Computed values

| crystal | symmetry | system | functional | result |
|---|---|---|---|---|
| LaBiO4 | C2/c | (001) surface, 6.2 Å film | DFT-HSE06 | average nearest-neighbor distance 2.115 Å; height difference between the highest and lowest nuclei in the film 5.368 Å; min. internuclear distance 2.002 Å |
| cubic HfWCr4 | F-43m, cubic | Cu_Cr center, 1 in 16 | DFT-PBEsol | mean density of states in a window of roughly ±0.4 eV centred on EF 0.955 states/eV per atom |